First-principles data

Task: estimate the B2GP-PLYP-D3(BJ)//ωB97X-D3(BJ) result for gaseous As2 (name: diarsenic).
Answer: vertical ionisation energy (VIE) 9.76 eV and adiabatic IP 9.54 eV

Q: What does PBE0-D3(BJ)//ωB97X-D3(BJ) give for gaseous MoF5(NHMe) (name: pentafluoro(methylamido)molybdenum) (remark: not checked against measurements)?
A: The vertical ionisation energy (VIE) is 10.76 eV, the EA (vertical) is 2.71 eV, the EA_adiab is 3.37 eV and the anion vertical detachment energy is 3.79 eV.

Task: estimate the PBE0-D3(BJ)//ωB97X-D3(BJ) result for gaseous MoO2Cl(OtBu) (name: (tert-butoxo)chlorodioxomolybdenum) (remark: not checked against measurements).
Answer: vertical ionisation energy (VIE) 10.66 eV, adiabatic IP 9.90 eV, EA (vertical) 0.90 eV, EA_adiab 1.84 eV and anion vertical detachment energy 2.56 eV

Q: What does r2SCAN-D4//ωB97X-D3(BJ) give for gaseous Si(NMe2)2(OMe) (name: bis(dimethylamido)(methoxo)silicon) (remark: not checked against measurements)?
A: The vertical ionisation energy (VIE) is 6.70 eV, the adiabatic IP is 5.43 eV, the EA (vertical) is 0.15 eV, the EA_adiab is 0.92 eV and the anion vertical detachment energy is 1.76 eV.

Task: estimate the CCSD(T)//ωB97X-D3(BJ) result for gaseous AlBr2 (name: aluminium dibromide) (remark: not checked against measurements).
Answer: vertical ionisation energy (VIE) 8.46 eV, EA (vertical) 1.98 eV, EA_adiab 2.50 eV and anion vertical detachment energy 3.02 eV

Q: What does r2SCAN-D4//ωB97X-D3(BJ) give for gaseous SiH2(PH3) (name: dihydrido(phosphine)silicon) (remark: not checked against measurements)?
A: The vertical ionisation energy (VIE) is 7.93 eV, the adiabatic IP is 7.29 eV, the EA_adiab is 0.30 eV and the anion vertical detachment energy is 1.05 eV.

Task: estimate the B2GP-PLYP-D3(BJ)//ωB97X-D3(BJ) result for gaseous HfPh(OMe)3 (name: trimethoxo(phenyl)hafnium) (remark: not checked against measurements).
Answer: vertical ionisation energy (VIE) 8.59 eV and adiabatic IP (cation undergoes rearrangement) 7.81 eV

Q: What does CCSD(T)//ωB97X-D3(BJ) give for gaseous WH2 (name: tungsten dihydride) (remark: not checked against measurements)?
A: The vertical ionisation energy (VIE) is 8.28 eV, the adiabatic IP (cation undergoes rearrangement) is 8.20 eV, the EA (vertical) is 0.75 eV, the EA_adiab is 0.80 eV and the anion vertical detachment energy is 1.77 eV.

Task: estimate the B2GP-PLYP-D3(BJ)//ωB97X-D3(BJ) result for gaseous SiH(NHtBu) (name: (tert-butylamido)hydridosilicon) (remark: not checked against measurements).
Answer: vertical ionisation energy (VIE) 8.24 eV and adiabatic IP 7.81 eV

Q: What does CCSD(T)//ωB97X-D3(BJ) give for gaseous GeBr3 (name: tribromogermyl radical) (remark: not checked against measurements)?
A: The vertical ionisation energy (VIE) is 9.01 eV, the adiabatic IP is 8.06 eV, the EA (vertical) is 3.05 eV, the EA_adiab is 3.86 eV and the anion vertical detachment energy is 4.41 eV.

Task: estimate the ωB97M-V//ωB97X-D3(BJ) result for gaseous HfCp2Br2 (name: dibromobis(cyclopentadienyl)hafnium) (remark: not checked against measurements).
Answer: vertical ionisation energy (VIE) 8.63 eV, adiabatic IP 8.39 eV, EA (vertical) 0.41 eV, EA_adiab 0.83 eV and anion vertical detachment energy 1.08 eV

Task: estimate the r2SCAN-D4//ωB97X-D3(BJ) result for gaseous TaCl2Br2 (name: dibromodichlorotantalum) (remark: not checked against measurements).
Answer: vertical ionisation energy (VIE) 7.23 eV, adiabatic IP 6.88 eV, EA (vertical) 1.62 eV, EA_adiab 1.85 eV and anion vertical detachment energy 2.24 eV

Q: What does PBE0-D3(BJ)//ωB97X-D3(BJ) give for gaseous Ga(EtCp)Me2 (name: (ethylcyclopentadienyl)dimethylgallium) (remark: not checked against measurements)?
A: The vertical ionisation energy (VIE) is 7.89 eV, the adiabatic IP (cation undergoes rearrangement) is 7.27 eV, the EA_adiab is 0.17 eV and the anion vertical detachment energy is 1.19 eV.

Q: What does ωB97M-V//ωB97X-D3(BJ) give for gaseous SbF5 (name: antimony pentafluoride) (remark: not checked against measurements; unsure, as CCSD(T) disagrees)?
A: The vertical ionisation energy (VIE) is 15.31 eV and the EA (vertical) is 1.72 eV.

Q: What does B2GP-PLYP-D3(BJ)//ωB97X-D3(BJ) give for gaseous HfCpBr (name: bromo(cyclopentadienyl)hafnium) (remark: not checked against measurements; a ground state's spin is unsure)?
A: The vertical ionisation energy (VIE) is 6.59 eV, the adiabatic IP is 6.41 eV, the EA (vertical) is 0.72 eV and the EA_adiab is 0.76 eV.

Q: What does PBE0-D3(BJ)//ωB97X-D3(BJ) give for gaseous AlMe(OH) (name: hydroxo(methyl)aluminium) (remark: not checked against measurements)?
A: The vertical ionisation energy (VIE) is 7.52 eV, the adiabatic IP is 6.68 eV, the EA (vertical) is 0.71 eV, the EA_adiab is 0.95 eV and the anion vertical detachment energy is 1.17 eV.

Task: estimate the B2GP-PLYP-D3(BJ)//ωB97X-D3(BJ) result for gaseous ZrCl3Br (name: bromotrichlorozirconium).
Answer: vertical ionisation energy (VIE) 11.24 eV

Q: What does B2GP-PLYP-D3(BJ)//ωB97X-D3(BJ) give for gaseous LuOCl (name: chlorooxolutetium) (remark: not checked against measurements)?
A: The vertical ionisation energy (VIE) is 9.36 eV, the adiabatic IP is 8.83 eV, the EA (vertical) is 1.56 eV, the EA_adiab is 1.70 eV and the anion vertical detachment energy is 1.72 eV.

Task: estimate the r2SCAN-D4//ωB97X-D3(BJ) result for gaseous AlEtCl (name: chloro(ethyl)aluminium) (remark: not checked against measurements).
Answer: vertical ionisation energy (VIE) 7.69 eV, EA (vertical) 0.92 eV, EA_adiab 1.35 eV and anion vertical detachment energy 1.66 eV

Q: What does CCSD(T)//ωB97X-D3(BJ) give for gaseous BiMe3 (name: trimethylbismuth) (remark: not checked against measurements)?
A: The vertical ionisation energy (VIE) is 8.39 eV.

Task: estimate the CCSD(T)//ωB97X-D3(BJ) result for gaseous BCl(OH) (name: chloro(hydroxo)boron) (remark: not checked against measurements).
Answer: vertical ionisation energy (VIE) 8.67 eV, adiabatic IP 7.08 eV, EA (vertical) 0.55 eV, adiabatic electron affinity EA_ad (anion fragments into a weakly bound complex) 2.03 eV and VDE of the anionic complex of weakly interacting fragments 4.66 eV

Q: What does r2SCAN-D4//ωB97X-D3(BJ) give for gaseous GeF(OH) (name: fluoro(hydroxo)germanium) (remark: not checked against measurements)?
A: The vertical ionisation energy (VIE) is 10.94 eV, the adiabatic IP is 10.40 eV, the EA (vertical) is 0.30 eV, the EA_adiab is 0.50 eV and the anion vertical detachment energy is 0.66 eV.

Task: estimate the B2GP-PLYP-D3(BJ)//ωB97X-D3(BJ) result for gaseous BCl2 (name: boron dichloride) (remark: not checked against measurements).
Answer: vertical ionisation energy (VIE) 8.77 eV, EA (vertical) 0.60 eV, EA_adiab 1.23 eV and anion vertical detachment energy 2.04 eV

Task: estimate the ωB97M-V//ωB97X-D3(BJ) result for gaseous Ta(GeH3)Cl4 (name: tetrachloro(germyl)tantalum) (remark: not checked against measurements).
Answer: vertical ionisation energy (VIE) 9.55 eV, adiabatic IP (cation undergoes rearrangement) 7.98 eV, EA (vertical) 2.14 eV, EA_adiab 2.55 eV and anion vertical detachment energy 2.94 eV

Q: What does PBE0-D3(BJ)//ωB97X-D3(BJ) give for gaseous Rh(CO)(CNMe) (name: carbonyl(methyl isocyanide)rhodium) (remark: not checked against measurements)?
A: The vertical ionisation energy (VIE) is 6.82 eV, the EA (vertical) is 0.69 eV, the EA_adiab is 1.42 eV and the anion vertical detachment energy is 2.14 eV.

Task: estimate the CCSD(T)//ωB97X-D3(BJ) result for gaseous Si(SiMe3)Cl2 (name: dichloro(trimethylsilyl)silicon) (remark: not checked against measurements).
Answer: vertical ionisation energy (VIE) 7.67 eV, EA (vertical) 1.43 eV, EA_adiab 2.22 eV and anion vertical detachment energy 2.82 eV

Task: estimate the ωB97M-V//ωB97X-D3(BJ) result for gaseous thd (name: the neutral radical of the 2,2,6,6-tetramethyl-3,5-heptanedionato ligand) (remark: not checked against measurements).
Answer: vertical ionisation energy (VIE) 9.30 eV, adiabatic IP (cation undergoes rearrangement) 6.04 eV, EA (vertical) 2.33 eV and anion vertical detachment energy 3.12 eV

Q: What does B2GP-PLYP-D3(BJ)//ωB97X-D3(BJ) give for gaseous InF2(NH2) (name: amidodifluoroindium) (remark: not checked against measurements)?
A: The vertical ionisation energy (VIE) is 10.76 eV, the adiabatic IP is 9.79 eV, the EA (vertical) is 0.67 eV, the EA_adiab is 1.65 eV and the anion vertical detachment energy is 2.88 eV.

Q: What does ωB97M-V//ωB97X-D3(BJ) give for gaseous Si(OMe)(OEt) (name: ethoxo(methoxo)silicon) (remark: not checked against measurements)?
A: The vertical ionisation energy (VIE) is 9.16 eV and the adiabatic IP is 8.48 eV.

Q: What does PBE0-D3(BJ)//ωB97X-D3(BJ) give for gaseous YCl2(OiPr) (name: dichloro(isopropoxo)yttrium) (remark: not checked against measurements)?
A: The vertical ionisation energy (VIE) is 9.86 eV, the adiabatic IP is 9.22 eV, the EA (vertical) is 0.99 eV, the EA_adiab is 1.13 eV and the anion vertical detachment energy is 1.33 eV.

Task: estimate the PBE0-D3(BJ)//ωB97X-D3(BJ) result for gaseous ZnMe2(OMe2) (name: (dimethyl ether)dimethylzinc) (remark: not checked against measurements).
Answer: vertical ionisation energy (VIE) 8.59 eV and adiabatic IP 7.77 eV

Task: estimate the r2SCAN-D4//ωB97X-D3(BJ) result for gaseous Sn(vinyl)2 (name: divinyltin) (remark: not checked against measurements).
Answer: vertical ionisation energy (VIE) 7.93 eV, adiabatic IP 7.59 eV, EA (vertical) 1.08 eV, EA_adiab 1.24 eV and anion vertical detachment energy 1.21 eV